| Formula | System | Functional | Remark | Result |
|---|---|---|---|---|
| SiHBr3 adsorbed on Si-terminated tetragonal MoSi2(112) | - | rev-vdW-DF2 | - | zero-point energy change on adsorption 0.02 eV; net Bader charge on the adsorbate -0.02 e; work function change on adsorption (one adsorbate per 1.24 nm²) -0.34 eV; highest harmonic wavenumber of the adsorbate 2209 cm-1 |
| surface-bound SiHF3 on silicon-terminated CoSi2(111) | - | rev-vdW-DF2 | - | zero-point energy change on adsorption 0.02 eV; net Bader charge on the adsorbate -0.05 e; work function change on adsorption (one adsorbate per 1.12 nm²) 0.19 eV; highest harmonic wavenumber of the adsorbate 2284 cm-1 |
| SiH3F adsorbate on Mo(321) | - | rev-vdW-DF2 | some starts fell apart, so it may be short-lived | zero-point energy change on adsorption -0.04 eV; net Bader charge on the adsorbate -0.71 e; work function change on adsorption (one adsorbate per 1.11 nm²) 0.38 eV; highest harmonic wavenumber of the adsorbate 1582 cm-1 |
| surface-bound CO on silicon-terminated NbSi2(10-12) | - | rev-vdW-DF2 | - | zero-point energy change on adsorption 0.07 eV; net Bader charge on the adsorbate -0.37 e; work function change on adsorption (one adsorbate per 1.53 nm²) 0.05 eV; highest harmonic wavenumber of the adsorbate 1946 cm-1 |
| WO2I2 adsorbate on W(110) | - | rev-vdW-DF2 | some starts fell apart, so it may be short-lived | zero-point energy change on adsorption 0.01 eV; net Bader charge on the adsorbate -1.51 e; work function change on adsorption (one adsorbate per 1.14 nm²) -0.36 eV; highest harmonic wavenumber of the adsorbate 678 cm-1 |
| AlH2(Me-amd) on Al/Rh-terminated RhAl(110) | Me-amd: N,N'-dimethylacetamidinate | rev-vdW-DF2 | - | zero-point energy change on adsorption 0.01 eV; net Bader charge on the adsorbate 0.74 e; work function change on adsorption (one adsorbate per 1.01 nm²) -1.68 eV; highest harmonic wavenumber of the adsorbate 3059 cm-1 |
| Al(CH3CH(CH2)CH3)2(dmap) adsorbed on Al-terminated θ-CuAl2(001) | dmap: 1-dimethylamino-2-propoxide | rev-vdW-DF2 | - | zero-point energy change on adsorption -0.02 eV; net Bader charge on the adsorbate -0.58 e; work function change on adsorption (one adsorbate per 1.83 nm²) -0.49 eV; highest harmonic wavenumber of the adsorbate 3025 cm-1 |
| TaBr5 adsorbed on Si-terminated TaSi2(10-12) | - | rev-vdW-DF2 | some starts fell apart, so it may be short-lived | zero-point energy change on adsorption 0.02 eV; net Bader charge on the adsorbate -1.09 e; work function change on adsorption (one adsorbate per 1.53 nm²) 0.42 eV; highest harmonic wavenumber of the adsorbate 192 cm-1 |
| CpH on Rh(111) | - | rev-vdW-DF2 | - | zero-point energy change on adsorption 0 eV; net Bader charge on the adsorbate -0.11 e; work function change on adsorption (one adsorbate per 1.01 nm²) -0.88 eV; highest harmonic wavenumber of the adsorbate 3071 cm-1 |
| surface-bound HCHO on aluminum-terminated RuAl(100) | - | rev-vdW-DF2 | - | zero-point energy change on adsorption 0.07 eV; net Bader charge on the adsorbate -1.55 e; work function change on adsorption (one adsorbate per 1.07 nm²) 0.69 eV; highest harmonic wavenumber of the adsorbate 2871 cm-1 |
| surface-bound SiBr4 on silicon-terminated Mo5Si3(110) | - | rev-vdW-DF2 | - | zero-point energy change on adsorption 0.02 eV; net Bader charge on the adsorbate -0.05 e; work function change on adsorption (one adsorbate per 1.01 nm²) -0.19 eV; highest harmonic wavenumber of the adsorbate 472 cm-1 |
| Ti(N(CH3)2)3Cp adsorbed on Al-terminated γ-TiAl(110) | - | rev-vdW-DF2 | - | zero-point energy change on adsorption 0.07 eV; net Bader charge on the adsorbate -0.24 e; work function change on adsorption (one adsorbate per 1.83 nm²) -1.07 eV; highest harmonic wavenumber of the adsorbate 3149 cm-1 |
| N/Ti-terminated TiN(100) with adsorbed HCN | - | rev-vdW-DF2 | - | zero-point energy change on adsorption 0.04 eV; net Bader charge on the adsorbate -0.81 e; work function change on adsorption (one adsorbate per 1.07 nm²) 0.25 eV; highest harmonic wavenumber of the adsorbate 2913 cm-1 |
| WCl5 adsorbed on Si-terminated t-WSi2(112) | - | rev-vdW-DF2 | - | zero-point energy change on adsorption 0.02 eV; net Bader charge on the adsorbate -1.67 e; work function change on adsorption (one adsorbate per 1.24 nm²) 0.81 eV; highest harmonic wavenumber of the adsorbate 319 cm-1 |
| NiO adsorbate on Ni(111) | - | rev-vdW-DF2 | - | zero-point energy change on adsorption 0.04 eV; net Bader charge on the adsorbate -0.58 e; work function change on adsorption (one adsorbate per 0.85 nm²) -0.35 eV; highest harmonic wavenumber of the adsorbate 417 cm-1 |
| adsorbed HN(CH3)2 on the Si termination of C49-TiSi2(021) (indexed with a < c < b) | - | rev-vdW-DF2 | - | zero-point energy change on adsorption 0.08 eV; net Bader charge on the adsorbate 0.01 e; work function change on adsorption (one adsorbate per 1.36 nm²) -0.99 eV; highest harmonic wavenumber of the adsorbate 3289 cm-1 |
| Al/Ni-terminated NiAl(110) with adsorbed CH3NH2 | - | rev-vdW-DF2 | - | zero-point energy change on adsorption 0.08 eV; net Bader charge on the adsorbate -0.07 e; work function change on adsorption (one adsorbate per 0.94 nm²) -1.06 eV; highest harmonic wavenumber of the adsorbate 3356 cm-1 |
| O3 adsorbed on Ir(111) | - | rev-vdW-DF2 | some starts fell apart, so it may be short-lived | zero-point energy change on adsorption 0.01 eV; net Bader charge on the adsorbate -0.79 e; work function change on adsorption (one adsorbate per 1.03 nm²) 0.16 eV; highest harmonic wavenumber of the adsorbate 756 cm-1 |
| Al/Sc-terminated Al3Sc(111) with adsorbed AlH(CH3)I | - | rev-vdW-DF2 | some starts fell apart, so it may be short-lived | zero-point energy change on adsorption 0.01 eV; net Bader charge on the adsorbate -0.98 e; work function change on adsorption (one adsorbate per 1.16 nm²) -0.03 eV; highest harmonic wavenumber of the adsorbate 3023 cm-1 |
| surface-bound HCHO on aluminum-terminated Al3Ta(110) | - | rev-vdW-DF2 | - | zero-point energy change on adsorption 0.08 eV; net Bader charge on the adsorbate -1.54 e; work function change on adsorption (one adsorbate per 1.4 nm²) 0.02 eV; highest harmonic wavenumber of the adsorbate 2943 cm-1 |
| Ru(CO)4 adsorbate on Ru(0001) | - | rev-vdW-DF2 | some starts fell apart, so it may be short-lived | zero-point energy change on adsorption -0.05 eV; net Bader charge on the adsorbate -1.27 e; work function change on adsorption (one adsorbate per 1.02 nm²) 0.48 eV; highest harmonic wavenumber of the adsorbate 1997 cm-1 |
| Co/Si-terminated CoSi(100) with adsorbed CH3NCH2 | - | rev-vdW-DF2 | - | zero-point energy change on adsorption 0.08 eV; net Bader charge on the adsorbate -0.61 e; work function change on adsorption (one adsorbate per 1.17 nm²) -0.56 eV; highest harmonic wavenumber of the adsorbate 3085 cm-1 |
| CH3CHCH2 on the silicon-terminated IrSi(011) surface, Miller index referred to axes b < a < c | - | rev-vdW-DF2 | - | zero-point energy change on adsorption 0.04 eV; net Bader charge on the adsorbate -0.70 e; work function change on adsorption (one adsorbate per 1.57 nm²) -0.22 eV; highest harmonic wavenumber of the adsorbate 2988 cm-1 |
| HN(CH3)2 adsorbed on Al-terminated Al3Ti(110) | - | rev-vdW-DF2 | - | zero-point energy change on adsorption 0.07 eV; net Bader charge on the adsorbate -0.10 e; work function change on adsorption (one adsorbate per 1.4 nm²) -0.76 eV; highest harmonic wavenumber of the adsorbate 3293 cm-1 |
| Ni/Si-terminated NiSi(111) with adsorbed SiH3CH2CHCH2 | - | rev-vdW-DF2 | some starts fell apart, so it may be short-lived | zero-point energy change on adsorption 0.04 eV; net Bader charge on the adsorbate -1.16 e; work function change on adsorption (one adsorbate per 1.16 nm²) -0.32 eV; highest harmonic wavenumber of the adsorbate 2965 cm-1 |
| NiCp2 adsorbed on Si-terminated NiSi2(111) | - | rev-vdW-DF2 | - | zero-point energy change on adsorption 0.04 eV; net Bader charge on the adsorbate -0.92 e; work function change on adsorption (one adsorbate per 1.54 nm²) -0.46 eV; highest harmonic wavenumber of the adsorbate 3158 cm-1 |
| BH2N(C(CH3)(NCH(CH3)2))(CH(CH3)2) bound to the (111) facet of Cu | - | rev-vdW-DF2 | - | zero-point energy change on adsorption -0.01 eV; net Bader charge on the adsorbate -0.24 e; work function change on adsorption (one adsorbate per 1.41 nm²) -1.22 eV; highest harmonic wavenumber of the adsorbate 3100 cm-1 |
| Al(C2H5)2Cp adsorbed on Al/Co-terminated CoAl(110) | - | rev-vdW-DF2 | - | zero-point energy change on adsorption -0.03 eV; net Bader charge on the adsorbate -0.65 e; work function change on adsorption (one adsorbate per 1.6 nm²) -0.64 eV; highest harmonic wavenumber of the adsorbate 3043 cm-1 |
| c-C5H6/HfN(100) (Hf/N-terminated) | - | rev-vdW-DF2 | the program warned about an electronic state | zero-point energy change on adsorption -0.03 eV; net Bader charge on the adsorbate -1.19 e; work function change on adsorption (one adsorbate per 1.03 nm²) 0.30 eV; highest harmonic wavenumber of the adsorbate 3065 cm-1 |
| C2H4 adsorbate on Co(0001) | - | rev-vdW-DF2 | - | zero-point energy change on adsorption 0.01 eV; net Bader charge on the adsorbate -0.32 e; work function change on adsorption (one adsorbate per 0.85 nm²) -0.59 eV; highest harmonic wavenumber of the adsorbate 3080 cm-1 |
| atomic Cl adsorbed on Si-terminated MnP-type RhSi(011) (axes b < a < c) | - | rev-vdW-DF2 | - | zero-point energy change on adsorption 0.03 eV; net Bader charge on the adsorbate -0.73 e; work function change on adsorption (one adsorbate per 1.58 nm²) 0.24 eV; highest harmonic wavenumber of the adsorbate 320 cm-1 |
| PH3* on mixed Ru/Si-terminated RuSi(110) (CsCl structure) | - | rev-vdW-DF2 | some starts fell apart, so it may be short-lived | zero-point energy change on adsorption 0.1 eV; net Bader charge on the adsorbate 0.17 e; work function change on adsorption (one adsorbate per 0.97 nm²) -0.67 eV; highest harmonic wavenumber of the adsorbate 2339 cm-1 |